First-principles data

Formula; Space group; Case; Functional; Cell spin magnetic moment [μB]; Maximum local spin moment [μB]
Ba5V5O14; P-3m1, #164; niobium-on-vanadium substitution (Nb_V) (site 2 of 3), 1-in-5 replacement; hybrid DFT (HSE06); 5; 2.258
tetragonal AgGaS2; -; iron-on-gallium substitution (Fe_Ga), 1-in-8 replacement; r²SCAN+rVV10; 5; 3.670